{"formula": "VO", "sg": "P63/mmc, no. 194", "xc": "r²SCAN+U", "E_FM − E_min (minimum over collinear and non-collinear orders) [meV per magnetic atom]": 508}